Relaxed structures from a DFT study of a Ga dangling bond (backed by two Sb and one O) near the interface of Al2O3 on Ga-terminated GaSb(001)

They can include metastable forms and reference structures, such as a clean host or a free molecule. Learned potentials proposed many of the starting structures, and made any amorphous part.

A reaction's end (Al62FGa48H2O104Sb40, net moment 1 μB), relaxed in r2SCAN under constraints:
257
Lattice="12.2634 0 0 0 12.2634 0 -0.6517 0.1208 28.6474" pbc="T T T"
O 9.022 8.443 0.041
Ga 2.483 12.22 0.005
Ga 0.87 2.942 0.057
Ga 2.723 6.5 0.348
Ga 5.909 2.721 0.356
Ga 0.222 8.469 0.369
Ga 7.16 9.076 0.433
Ga 8.461 6.567 0.509
H 7.203 7.465 1.175
Sb 10.752 1.695 1.361
Sb 4.601 7.88 1.651
Sb 4.228 1.316 1.776
Sb 7.479 4.381 1.794
Sb 1.392 10.494 1.764
Sb 7.999 11.079 1.78
Sb 1.648 4.64 1.907
Sb 10.67 7.326 1.929
Ga 12.052 12.198 3.081
Ga 9.259 2.983 3.189
Ga 5.887 6.085 3.185
Ga 6.051 12.135 3.211
Ga 3.063 9.147 3.332
Ga 9.182 9.177 3.276
Ga 3.047 2.98 3.441
Ga -0.041 5.95 3.485
Sb 7.618 1.472 4.714
Sb 7.565 7.567 4.735
Sb 1.361 1.411 4.788
Sb 10.692 10.688 4.827
Sb 10.647 4.442 4.929
Sb 4.571 4.555 4.892
Sb 1.532 7.596 4.854
Sb 4.555 10.678 4.869
Ga 6.157 2.998 6.307
Ga 9.102 6.091 6.322
Ga 6.087 9.088 6.349
Ga -0.013 9.164 6.315
Ga 2.985 12.212 6.328
Ga 9.104 12.206 6.297
Ga -0.077 2.922 6.432
Ga 3.01 6.052 6.395
Sb 4.566 1.486 7.816
Sb 10.716 7.615 7.819
Sb 10.605 1.422 7.943
Sb 1.478 4.519 7.912
Sb 7.627 4.518 7.891
Sb 4.532 7.565 7.935
Sb 1.482 10.655 7.901
Sb 7.617 10.665 7.868
Ga 9.218 9.159 9.335
Ga 3.06 2.984 9.376
Ga 6.056 5.982 9.42
Ga -0.041 6.103 9.399
Ga 2.945 9.069 9.442
Ga -0.069 12.175 9.418
Ga 6.081 12.234 9.359
Ga 9.135 3.025 9.474
Sb 7.706 7.54 10.769
Sb 4.519 10.663 10.826
Sb 1.477 1.5 10.893
Sb 7.548 1.511 11.008
Sb 4.534 4.449 11.028
Sb 10.735 4.57 10.956
Sb 10.707 10.642 10.99
Sb 1.425 7.56 11.097
Ga 6.142 9.079 12.139
Ga 2.932 12.134 12.341
Ga 9.194 6.128 12.427
Ga 9.18 12.266 12.41
Ga 0.043 3.076 12.481
Ga 2.99 5.944 12.561
Ga 6.046 2.984 12.679
Ga -0.092 9.153 12.65
Sb 4.755 7.525 13.726
Sb 7.508 10.671 13.678
Sb 10.701 1.574 13.941
Sb 4.324 1.258 14.116
Sb 7.752 4.654 14.081
Sb 1.484 10.781 14.094
Sb 10.474 7.688 14.189
Sb 1.497 4.462 14.274
Ga 3.433 9.28 15.088
Ga 5.737 11.614 15.361
Ga 0.074 0.327 15.541
Ga 9.537 3.332 15.545
Ga 11.887 5.924 15.54
Ga 6.533 6.548 15.505
Ga 8.546 9.129 15.486
H 5.62 2.713 15.606
Ga 2.466 2.342 15.767
O 2.359 7.906 16.014
O 4.849 10.079 16.081
O 10.813 4.577 16.308
O 7.037 8.252 16.262
O 6.103 3.019 16.394
O 4.147 5.425 16.359
O -0.347 9.478 16.368
O 1.166 1.371 16.607
O 6.968 12.32 16.581
Al 0.864 8.371 16.846
O 9.062 10.315 16.924
O 8.786 2.369 16.953
Al 3.351 6.794 17.016
O 11.334 12.193 17.112
Al 7.172 1.686 17.235
Al 5.329 4.46 17.192
O 0.315 6.726 17.193
Al 10.811 10.516 17.191
F 3.646 2.356 17.316
O 6.618 5.663 17.26
Al 5.785 8.987 17.399
O 4.261 8.135 17.807
O 11.261 2.495 17.918
Al 11.507 4.188 17.887
Al 7.837 11.199 17.962
O 6.18 10.533 18.25
Al 0.056 1.008 18.413
O 1.563 8.934 18.391
Al 9.694 1.796 18.506
O 0.96 4.339 18.453
O 9.062 6.877 18.481
O 8.385 0.466 18.648
Al 7.431 6.453 18.62
O 6.26 1.858 18.718
O 2.699 6.364 18.68
O 4.655 4.012 18.752
O 3.98 0.363 18.94
Al 0.745 6.113 18.886
O 6.556 7.983 18.886
O 11.136 10.119 18.887
O 1.075 11.76 18.894
Al 4.531 2.122 18.97
O 11.201 5.442 19.074
Al 3.165 8.58 19.146
Al 0.606 10.15 19.234
O 1.459 1.794 19.41
Al 5.071 11.268 19.491
O 8.678 2.758 19.62
Al 3.661 5.13 19.63
O 8.339 10.154 19.616
O 3.56 10.232 19.701
Al 2.407 0.291 19.76
O 10.896 1.059 19.764
Al 10.151 6.636 19.763
Al 1.118 3.404 19.955
Al 7.488 1.343 20.092
O 7.339 5.44 20.107
Al 9.967 9.905 20.146
Al 7.039 9.035 20.183
O 0.638 6.997 20.37
O 2.548 4.227 20.65
O 10.073 8.241 20.603
O 6.037 0.189 20.666
O 4.059 2.168 20.742
O 4.714 6.009 20.737
O 5.78 10.063 20.768
Al 7.967 3.893 20.944
O 0.775 9.719 20.886
O 3.159 8.207 20.956
O -0.114 3.561 21.18
Al 10.244 1.784 21.296
O 6.8 2.606 21.257
O 8.773 0.695 21.418
O 2.585 11.772 21.41
O 10.301 6.056 21.548
Al 6.416 6.162 21.557
Al 3.253 10.07 21.577
O 7.13 7.9 21.662
Al 1.254 7.954 21.698
O 10.468 10.617 21.732
Al 5.411 1.777 21.846
O 9.51 3.431 21.795
Al 2.984 3.094 22.017
Al 10.876 4.479 21.968
Al 3.784 6.872 21.976
Al 6.121 11.274 22.074
O 1.701 1.835 22.204
Al 10.437 7.674 22.221
Al -0.123 10.168 22.333
O 7.27 4.894 22.465
Al 9.143 11.62 22.46
O 7.732 10.516 22.568
O 11.316 1.574 22.722
O 2.227 6.613 22.738
O -0.299 8.372 22.713
O 4.577 10.585 22.832
Al 1.917 0.258 22.852
O 2.089 9.323 22.865
O 6.06 0.601 23.088
Al 0.398 2.841 23.075
O 4.423 2.784 23.089
O 5.154 6.593 23.051
Al 7.634 8.808 23.156
O 1.918 3.925 23.274
O 0.447 11.564 23.309
O 9.226 7.998 23.479
O 11.553 4.278 23.556
O 9.811 12.139 23.966
O 3.225 0.446 24.076
Al 7.738 4.408 24.055
Al 2.022 5.454 24.119
Al 11.538 0.466 24.19
Al 4.176 11.231 24.413
Al 6.871 1.262 24.542
Al 3.932 2.031 24.598
O 7.997 2.7 24.558
O 9.116 5.323 24.608
Al 1.871 9.091 24.576
Al 5.027 5.899 24.653
O 6.844 9.016 24.697
O 0.468 1.788 24.762
Al 9.432 6.993 24.98
O 6.391 4.904 25.148
O 3.526 5.111 25.065
Al 11.287 4.946 25.175
O 2.933 10.305 25.203
O 7.562 12.079 25.173
O 0.756 5.557 25.324
O 2.257 7.555 25.343
O 0.318 9.096 25.428
O 5.388 1.616 25.497
O 11.027 6.753 25.583
Al 9.337 11.996 25.732
O 5.08 7.225 25.798
Al 6.942 10.467 25.839
O 5.29 11.288 25.787
O 11.222 11.794 25.818
O 2.947 2.631 25.884
Al 9.119 2.927 26.08
Al 0.465 7.256 26.058
O 10.682 3.656 26.174
O 8.56 7.822 26.19
Al 1.247 2.296 26.288
Al 6.712 7.796 26.339
Al -0.21 10.421 26.516
O 8.691 10.513 26.491
Al 3.523 7.478 26.614
O 9.13 1.258 26.678
Al 3.13 4.331 26.759
Al 5.088 0.475 26.887
Al 6.502 4.643 26.965
Al 2.951 10.473 26.979
O 7.835 3.493 27.198
O 6.365 9.307 27.191
O 1.369 3.807 27.284
Al 9.226 9.077 27.295
O 1.27 10.927 27.306
O 4.878 3.969 27.449
O 3.058 6.008 27.508
O 6.904 6.309 27.461
O 3.411 8.927 27.513
O 10.945 9.437 27.539
O 3.553 12.082 27.521
O 0.821 1.42 27.804
O 0.642 7.42 27.889
O 6.142 1.267 28.072
Ga 8.022 1.701 28.245

A reaction's end (Al62FGa48HO104Sb40), relaxed in r2SCAN:
256
Lattice="12.2634 0 0 0 12.2634 0 -0.6517 0.1208 28.6474" pbc="T T T"
Ga 0.915 3.008 0.025
O 9.072 8.466 0.033
Ga 2.506 12.256 0.002
Ga 2.756 6.544 0.338
Ga 5.934 2.766 0.366
Ga 0.244 8.5 0.369
Ga 7.215 9.101 0.401
Ga 8.486 6.591 0.5
H 7.179 7.512 1.098
Sb 10.749 1.854 1.401
Sb 4.576 7.953 1.661
Sb 4.23 1.359 1.756
Sb 7.439 4.465 1.818
Sb 1.364 10.561 1.76
Sb 7.97 11.114 1.76
Sb 1.631 4.697 1.888
Sb 10.675 7.365 1.926
Ga 11.97 12.223 3.067
Ga 9.187 3.064 3.24
Ga 5.821 6.152 3.207
Ga 6.021 12.159 3.204
Ga 3.012 9.189 3.343
Ga 9.162 9.213 3.264
Ga 3.027 3.027 3.406
Ga -0.065 5.981 3.494
Sb 1.312 1.471 4.724
Sb 7.568 1.504 4.715
Sb 7.529 7.626 4.723
Sb 10.635 10.735 4.826
Sb 10.611 4.502 4.947
Sb 4.515 4.602 4.89
Sb 1.491 7.637 4.858
Sb 4.514 10.721 4.863
Ga 6.1 3.041 6.295
Ga 9.048 6.147 6.33
Ga -0.056 9.208 6.308
Ga 2.922 12.26 6.301
Ga 9.06 12.256 6.313
Ga -0.114 2.958 6.427
Ga 2.963 6.098 6.412
Ga 6.047 9.135 6.357
Sb 4.5 1.546 7.793
Sb 10.658 7.677 7.806
Sb 10.578 1.462 7.939
Sb 1.424 4.564 7.915
Sb 7.566 4.561 7.87
Sb 4.497 7.609 7.932
Sb 1.43 10.715 7.875
Sb 7.575 10.713 7.874
Ga 6.017 12.287 9.346
Ga 3.009 3.036 9.392
Ga 9.072 3.061 9.442
Ga 6.016 6.025 9.43
Ga -0.125 6.146 9.393
Ga 2.906 9.139 9.41
Ga 9.175 9.201 9.36
Ga -0.102 12.216 9.436
Sb 7.666 7.58 10.782
Sb 4.455 10.739 10.799
Sb 1.448 1.532 10.902
Sb 10.612 4.627 10.929
Sb 7.51 1.55 10.983
Sb 4.511 4.487 11.026
Sb 1.364 7.641 11.027
Sb 10.665 10.689 11.006
Ga 6.095 9.171 12.087
Ga -0.073 3.118 12.396
Ga 2.97 12.235 12.396
Ga 9.123 12.3 12.439
Ga 2.956 6.069 12.475
Ga 9.069 6.119 12.495
Ga 6.021 2.997 12.703
Ga -0.131 9.189 12.67
Sb 4.743 7.606 13.642
Sb 7.478 10.669 13.704
Sb 10.671 1.61 13.944
Sb 4.403 1.337 14.129
Sb 1.383 4.582 14.07
Sb 1.478 10.824 14.076
Sb 7.634 4.641 14.158
Sb 10.424 7.683 14.202
Ga 3.439 9.326 15.061
Ga 2.436 2.536 15.443
Ga 5.748 11.663 15.403
Ga 0.12 0.404 15.534
Ga 8.47 9.055 15.507
Ga 9.484 3.337 15.581
Ga 11.843 5.921 15.553
Ga 6.251 6.416 15.62
O 2.382 7.945 16.008
O 4.842 10.119 16.095
O 4.411 5.714 16.233
O 6.006 2.925 16.287
O 10.82 4.54 16.331
O 6.942 8.173 16.257
O 1.282 1.506 16.403
O -0.345 9.472 16.378
O 6.997 0.093 16.628
F 3.431 3.406 16.736
Al 0.876 8.37 16.835
O 9.055 10.302 16.905
O 8.78 2.341 16.998
Al 5.175 4.25 17.033
Al 3.385 6.857 17.018
Al 7.062 1.827 17.094
O 11.404 12.209 17.113
O 0.347 6.716 17.174
Al 10.812 10.539 17.163
O 6.572 5.483 17.326
Al 5.785 8.987 17.404
O 4.234 8.209 17.844
Al 11.515 4.147 17.913
Al 7.853 11.241 17.926
O 11.283 2.447 17.956
O 6.211 10.528 18.253
O 1.573 8.945 18.389
Al 0.028 0.968 18.543
Al 9.71 1.73 18.503
O 0.951 4.293 18.491
O 9.01 6.83 18.474
O 2.743 6.216 18.574
Al 7.38 6.364 18.599
O 4.639 3.869 18.737
O 8.542 0.345 18.764
O 6.437 1.838 18.755
O 4.066 0.493 18.91
Al 0.79 6.078 18.864
O 6.526 7.93 18.887
O 11.122 10.161 18.874
O 1.116 11.74 18.864
O 11.222 5.46 19.056
Al 3.183 8.74 19.142
Al 4.781 2.131 19.215
Al 0.585 10.149 19.214
O 1.488 1.75 19.439
Al 5.141 11.319 19.477
Al 3.691 5.06 19.59
Al 2.476 0.244 19.709
O 8.84 2.691 19.737
Al 10.124 6.613 19.731
O 8.322 10.084 19.655
O 3.558 10.389 19.665
O 10.957 1.012 19.828
Al 1.156 3.367 19.982
Al 7.596 1.284 20.118
O 7.375 5.399 20.139
Al 9.96 9.893 20.132
Al 7.009 8.996 20.169
O 0.772 6.98 20.345
O 10.159 8.224 20.553
O 6.109 0.165 20.665
O 2.595 4.187 20.663
O 4.735 5.968 20.702
O 5.746 10.043 20.774
O 4.16 2.166 20.884
O 3.254 8.279 20.918
O 0.797 9.727 20.866
Al 8.021 3.884 20.981
O -0.095 3.559 21.199
Al 10.246 1.818 21.299
O 6.861 2.59 21.263
O 2.643 11.804 21.415
O 8.807 0.694 21.488
O 10.329 6.056 21.537
Al 6.438 6.133 21.555
Al 3.345 10.114 21.591
O 7.139 7.883 21.663
Al 1.301 7.977 21.673
O 10.487 10.584 21.733
O 9.524 3.46 21.902
Al 3.825 6.882 21.916
Al 5.498 1.845 21.985
Al 10.908 4.493 21.995
Al 3.035 3.123 22.077
Al 6.165 11.272 22.07
O 1.749 1.868 22.24
Al 10.491 7.681 22.184
Al -0.089 10.18 22.317
O 7.28 4.88 22.496
Al 9.188 11.598 22.478
O 7.757 10.513 22.58
O 11.338 1.598 22.741
O 2.282 6.652 22.715
O -0.247 8.375 22.7
O 2.149 9.353 22.844
Al 1.966 0.281 22.852
O 4.636 10.619 22.863
O 5.172 6.574 23.023
O 6.123 0.613 23.13
Al 0.429 2.862 23.084
Al 7.669 8.798 23.138
O 4.49 2.854 23.186
O 1.953 3.966 23.295
O 0.49 11.579 23.298
O 9.274 8.003 23.45
O 11.599 4.303 23.579
O 9.866 12.108 23.982
O 3.279 0.478 24.089
Al 7.807 4.409 24.066
Al 2.068 5.509 24.116
Al 11.581 0.48 24.181
Al 4.231 11.266 24.436
Al 6.933 1.272 24.588
O 8.056 2.708 24.611
O 9.177 5.335 24.621
Al 5.08 5.886 24.633
Al 1.93 9.118 24.555
Al 3.986 2.045 24.654
O 6.895 9.012 24.691
O 0.507 1.806 24.77
Al 9.486 7.015 24.958
O 3.566 5.134 25.074
O 6.449 4.9 25.159
Al 11.33 4.974 25.192
O 2.978 10.336 25.206
O 7.622 12.092 25.207
O 0.8 5.6 25.326
O 2.311 7.577 25.323
O 0.38 9.126 25.421
O 5.447 1.622 25.547
O 11.07 6.787 25.591
Al 9.401 11.994 25.745
O 5.136 7.219 25.779
Al 6.997 10.466 25.833
O 5.348 11.299 25.81
O 11.283 11.822 25.835
O 2.991 2.645 25.924
Al 9.174 2.938 26.128
Al 0.509 7.294 26.05
O 10.731 3.687 26.214
O 8.611 7.827 26.178
Al 1.28 2.324 26.284
Al 6.764 7.795 26.314
Al -0.15 10.444 26.514
O 8.745 10.512 26.49
Al 3.579 7.488 26.591
O 9.193 1.256 26.715
Al 3.171 4.362 26.755
Al 5.164 0.476 26.932
Al 6.559 4.64 26.971
Al 3.008 10.493 26.984
O 6.412 9.301 27.172
O 7.886 3.477 27.264
O 1.4 3.85 27.265
Al 9.282 9.074 27.281
O 1.328 10.956 27.315
O 4.924 3.988 27.448
O 3.102 6.035 27.511
O 6.966 6.31 27.45
O 3.469 8.938 27.494
O 10.996 9.455 27.524
O 3.617 12.096 27.545
O 0.837 1.466 27.809
O 0.681 7.465 27.887
O 6.227 1.288 28.118
Ga 8.102 1.655 28.272

A reaction's end (Al62FGa48H2O104Sb40, net moment 1 μB), relaxed in HSE06:
257
Lattice="12.2634 0 0 0 12.2634 0 -0.6517 0.1208 28.6474" pbc="T T T"
Ga 0.941 2.99 0.032
O 9.065 8.459 0.018
Ga 2.753 6.535 0.326
Ga 5.926 2.755 0.352
Ga 0.229 8.494 0.359
Ga 7.228 9.106 0.393
Ga 8.476 6.585 0.493
H 7.17 7.51 1.109
Sb 10.745 1.845 1.394
Sb 4.573 7.941 1.654
Sb 1.363 10.55 1.75
Sb 4.228 1.349 1.753
Sb 7.439 4.452 1.803
Sb 7.971 11.113 1.771
Sb 1.635 4.69 1.889
Sb 10.663 7.363 1.921
Ga 11.966 12.212 3.057
Ga 9.186 3.055 3.235
Ga 5.822 6.142 3.2
Ga 6.014 12.148 3.209
Ga 3.009 9.175 3.338
Ga 9.158 9.208 3.27
Ga 3.032 3.019 3.412
Ga -0.077 5.976 3.488
Sb 1.311 1.462 4.72
Sb 7.569 1.496 4.713
Sb 7.528 7.616 4.722
Sb 10.639 10.73 4.828
Sb 10.607 4.494 4.944
Sb 4.524 4.594 4.895
Sb 1.487 7.628 4.855
Sb 4.51 10.709 4.862
Ga 6.11 3.031 6.305
Ga 9.049 6.142 6.335
Ga -0.049 9.205 6.314
Ga 2.925 12.255 6.302
Ga 9.066 12.256 6.316
Ga -0.109 2.957 6.425
Ga 2.968 6.097 6.412
Ga 6.049 9.128 6.359
Sb 4.507 1.533 7.801
Sb 10.665 7.671 7.811
Sb 10.584 1.465 7.944
Sb 1.431 4.561 7.915
Sb 7.573 4.557 7.881
Sb 4.5 7.609 7.939
Sb 1.441 10.711 7.884
Sb 7.577 10.711 7.873
Ga 3.017 3.033 9.394
Ga 6.01 6.015 9.437
Ga -0.109 6.147 9.403
Ga 2.919 9.144 9.433
Ga 9.179 9.202 9.358
Ga -0.084 12.226 9.436
Ga 6.027 12.277 9.365
Ga 9.086 3.064 9.461
Sb 7.669 7.573 10.773
Sb 4.464 10.742 10.839
Sb 1.461 1.539 10.917
Sb 10.646 4.624 10.948
Sb 7.512 1.556 10.997
Sb 4.509 4.478 11.04
Sb 1.382 7.635 11.048
Sb 10.678 10.697 10.991
Ga 6.109 9.151 12.105
Ga -0.017 3.136 12.44
Ga 2.998 12.286 12.438
Ga 9.149 12.311 12.427
Ga 2.93 6.014 12.516
Ga 9.098 6.137 12.479
Ga 5.983 2.965 12.731
Ga -0.114 9.211 12.659
Sb 4.727 7.578 13.652
Sb 7.506 10.677 13.681
Sb 10.697 1.618 13.941
Sb 7.657 4.634 14.117
Sb 1.496 10.836 14.075
Sb 4.357 1.394 14.24
Sb 1.438 4.527 14.186
Sb 10.445 7.71 14.179
Ga 3.458 9.329 15.066
Ga 5.752 11.662 15.35
Ga 0.101 0.37 15.548
Ga 11.864 5.939 15.507
Ga 6.326 6.459 15.547
Ga 8.498 9.076 15.484
Ga 9.493 3.339 15.571
Ga 2.458 2.57 15.986
O 2.398 7.95 16.015
O 4.966 10.029 16.005
O 5.957 2.92 16.329
O 10.795 4.595 16.302
O 4.362 5.602 16.293
O 7.011 8.153 16.26
O -0.337 9.487 16.38
O 6.979 0.083 16.613
O 1.082 1.479 16.653
F 3.182 11.89 16.704
Al 0.889 8.391 16.831
O 9.047 10.296 16.908
O 8.748 2.344 16.968
Al 3.399 6.846 17.003
Al 7.048 1.804 17.091
Al 5.35 4.338 17.069
O 11.332 12.197 17.098
O 0.342 6.742 17.158
Al 10.801 10.524 17.174
O 6.641 5.545 17.31
Al 5.811 8.983 17.371
H 3.502 12.243 17.544
O 4.261 8.196 17.831
O 11.221 2.52 17.922
Al 11.493 4.204 17.877
Al 7.84 11.249 17.906
O 6.198 10.531 18.251
Al 0.074 1.051 18.371
O 1.588 8.974 18.382
Al 9.691 1.754 18.491
O 0.946 4.328 18.459
O 9.042 6.858 18.527
O 4.461 3.826 18.57
O 2.727 6.27 18.581
Al 7.419 6.405 18.616
O 8.494 0.37 18.744
O 6.368 1.827 18.739
Al 0.777 6.118 18.839
O 3.986 0.46 18.891
O 6.547 7.947 18.882
O 11.141 10.145 18.878
O 1.099 11.796 18.908
O 11.233 5.482 19.055
Al 3.189 8.701 19.134
Al 4.715 2.122 19.155
Al 0.607 10.186 19.209
O 1.484 1.822 19.422
Al 3.646 5.057 19.543
Al 5.144 11.264 19.515
O 8.346 10.092 19.648
O 8.754 2.716 19.678
O 3.587 10.337 19.707
Al 2.397 0.332 19.802
O 10.951 1.077 19.766
Al 10.169 6.637 19.763
Al 1.119 3.419 19.967
Al 7.572 1.303 20.093
O 7.346 5.393 20.119
Al 9.978 9.9 20.133
Al 7.05 8.995 20.167
O 0.742 6.999 20.33
O 2.58 4.199 20.648
O 10.16 8.24 20.586
O 6.035 0.18 20.679
O 4.717 5.928 20.664
O 4.121 2.157 20.824
O 5.806 10.043 20.779
O 3.23 8.244 20.917
O 0.819 9.74 20.861
Al 8 3.869 20.954
O 6.828 2.581 21.248
O -0.09 3.579 21.212
Al 10.264 1.801 21.269
O 2.621 11.806 21.431
O 8.805 0.695 21.452
Al 6.428 6.121 21.542
O 10.349 6.065 21.552
Al 3.295 10.1 21.587
O 7.146 7.87 21.661
Al 1.299 7.975 21.66
O 10.498 10.606 21.728
O 9.529 3.443 21.834
Al 5.468 1.788 21.926
Al 3.801 6.836 21.885
Al 10.893 4.487 21.995
Al 3.012 3.114 22.05
Al 6.161 11.262 22.079
O 1.74 1.851 22.225
Al 10.495 7.687 22.205
Al -0.083 10.18 22.305
O 7.281 4.866 22.475
Al 9.186 11.61 22.462
O 7.765 10.515 22.58
O 11.342 1.585 22.716
O 2.265 6.633 22.701
O -0.242 8.387 22.695
O 2.134 9.341 22.843
O 4.614 10.61 22.838
Al 1.945 0.277 22.877
O 5.153 6.538 22.987
O 6.114 0.598 23.117
O 4.461 2.8 23.135
Al 0.418 2.857 23.064
Al 7.674 8.796 23.131
O 1.941 3.954 23.277
O 0.478 11.57 23.301
O 9.273 8 23.457
O 11.577 4.281 23.578
O 9.847 12.135 23.969
O 3.263 0.456 24.093
Al 7.779 4.405 24.057
Al 2.052 5.496 24.103
Al 11.568 0.475 24.17
Al 4.219 11.245 24.42
Al 6.915 1.263 24.574
Al 3.975 2.027 24.628
O 8.03 2.706 24.598
O 9.146 5.331 24.607
Al 5.063 5.888 24.616
Al 1.912 9.101 24.552
O 6.888 9.008 24.677
O 0.502 1.791 24.755
Al 9.471 6.999 24.959
O 6.425 4.899 25.145
O 3.554 5.129 25.053
Al 11.32 4.959 25.187
O 2.969 10.316 25.192
O 7.606 12.088 25.201
O 0.785 5.589 25.31
O 2.293 7.56 25.311
O 0.368 9.109 25.421
O 5.429 1.608 25.527
O 11.056 6.765 25.583
Al 9.385 11.996 25.73
O 5.124 7.22 25.757
Al 6.99 10.458 25.818
O 5.339 11.287 25.789
O 11.265 11.806 25.812
O 2.983 2.642 25.892
Al 0.496 7.279 26.048
Al 9.148 2.937 26.113
O 10.701 3.683 26.199
O 8.598 7.823 26.169
Al 1.28 2.313 26.27
Al 6.753 7.792 26.309
Al -0.163 10.435 26.504
O 8.736 10.508 26.468
Al 3.565 7.477 26.575
O 9.173 1.256 26.701
Al 3.163 4.354 26.736
Al 5.153 0.461 26.913
Al 6.541 4.64 26.963
Al 2.994 10.477 26.968
O 7.865 3.474 27.249
O 1.399 3.833 27.25
O 6.409 9.301 27.163
Al 9.268 9.074 27.267
O 1.317 10.949 27.298
O 4.91 3.981 27.438
O 6.952 6.308 27.44
O 3.092 6.025 27.493
O 3.453 8.924 27.476
O 10.981 9.45 27.514
O 3.61 12.076 27.531
O 0.851 1.46 27.8
O 0.667 7.451 27.883
O 6.218 1.277 28.096
Ga 8.091 1.651 28.261
Ga 1.858 12.362 28.64
